Formula  Symmetry  Theory  Lightness in the CIE L*a*b* color space  a* value  b*  Chroma C*
La2AuZn4Al3  P-4m2  r2SCAN meta-GGA  80  -1  2  2
Cd2Li4PdRh  No. 115  r2SCAN meta-GGA  83  1  2  3